Simulation summary

We ran PBEsol on tetragonal (P42/nmc) HfO2 with Al on 6.25% of the cation sites, Gd on 6.25% of the cation sites and compensating vacancies on 3.12% of the O sites (stress-free, one quasi-random Hf28Al2Gd2O62 cell) (remark: the same calculation in r2SCAN+rVV10 missed its lab check; the tetragonal cell is distorted, and is tetragonal only on average) and found that its orientationally averaged static dielectric constant, clamped cell is 27.4, its lowest principal static dielectric constant at constant strain is 23.8, its intermediate principal value of the clamped static dielectric tensor is 25.5 and its greatest principal value of the static relative permittivity tensor at zero strain change is 33.0.
We ran PBEsol on perovskite SrTiO3 with 6 Sr replaced by Pb in a supercell of 8 formula units (single stress-free SQS, space group P4mm, pseudocubic axes a ≤ b ≤ c, single-domain response at 0 K and constant strain) (remark: the same calculation in r2SCAN+rVV10 missed its lab check; the cell is polar, so this may be a frozen ferroelectric's response; omits the quantum motion that keeps real SrTiO3 non-polar) and found that its ⟨εs⟩ is 111, its static εr (E ∥ a) is 152, its static relative permittivity along the b axis is 152 and its static εr along c is 30.5.
When perovskite BaTiO3 with 1 Bi for Ba and 1 K for Ba in 8 formula units (lowest arrangement found, stress-free, space group P4mm, pseudocubic axes a ≤ b ≤ c, single domain at 0 K and fixed strain) is calculated with LDA (remark: the same calculation in r2SCAN+rVV10 missed its lab check; a very soft mode makes the permittivity uncertain along one axis; functionals give different space groups; the cell is polar, so this may be a frozen ferroelectric's response), the ⟨εs⟩ is 287, the static εr (E ∥ a) is 416, the static relative permittivity along the b axis is 416 and the static εr along c is 27.0.
We ran r2SCAN+rVV10 on polar Pca2₁ Hf0.5Zr0.5O2 containing Mg on 6.25% of cation sites together with compensating O-site vacancies on 3.12% of O sites ((111) film, εxx = εyy = -2%, single SQS cell (Hf15Zr15Mg2O62)) (remark: not checked against measurements) and found that its orientationally averaged static dielectric constant, clamped cell is 22.9, its εzz^S (static, z along the film normal) is 24.8, its tr(ε∞)/3 is 4.75, its static relative permittivity εr along the long axis a at constant strain is 18.8, its low-frequency dielectric constant along [010], clamped cell is 22.6 and its κ along the polar axis c (static, fixed strain) is 27.5.
We ran r2SCAN+rVV10 on polar orthorhombic (Pca21) Hf0.5Zr0.5O2 with Sr on 6.25% of the cation sites and Nb on 12.5% of the cation sites (zero external stress, random alloy modelled by one Hf13Zr13Nb4Sr2O64 SQS) and found that its orientationally averaged static dielectric constant, clamped cell is 27.5, its static relative permittivity εr along the long axis a at constant strain is 22.2, its low-frequency dielectric constant along [010], clamped cell is 31.2 and its κ along the polar axis c (static, fixed strain) is 29.1.
We ran r2SCAN+rVV10 with PBEsol's Born charges and ε∞ on BaTiO3 in the perovskite structure with 1 Nd and 1 Al substituting for Ba and Ti, respectively, per 8 f.u. (single stress-free SQS, space group R3m, pseudocubic axes a ≤ b ≤ c, single-domain response at 0 K and constant strain) (remark: this method missed its lab check; the cell is polar, so this may be a frozen ferroelectric's response) and found that its ⟨εs⟩ is 88.1, its static εr (E ∥ a) is 88.1, its static relative permittivity along the b axis is 88.1 and its static εr along c is 88.1.
We ran LDA on rutile-structured TiO2 with P-for-Ti and N-for-O substitutions (1 and 1, respectively, per 16-f.u. supercell) (lowest-energy configuration found, relaxed at zero stress, space group Cm, ideal rutile axes a ≤ b, single domain, clamped, 0 K) (remark: the same calculation in r2SCAN+rVV10 missed its lab check; the rutile cell is partly reconstructed; the rutile cell can't hold a distortion that may lower it; the cell is polar, so this may be a frozen ferroelectric's response; undoped rutile TiO2 comes out much too soft) and found that its ⟨εs⟩ is 89.7, its static εr (E ∥ a) is 62.8, its static relative permittivity along the b axis is 69.1 and its static εr along c is 137.
We ran HSE06 on ZrO2:Si,Ti (3.12 and 3.12 cat%, respectively) in the monoclinic P21/c phase (zero external stress, random alloy modelled by one Zr30SiTiO64 SQS) and found that its orientationally averaged static dielectric constant, clamped cell is 19.7, its lowest principal static dielectric constant at constant strain is 16.6, its intermediate principal value of the clamped static dielectric tensor is 20.3 and its greatest principal value of the static relative permittivity tensor at zero strain change is 22.3.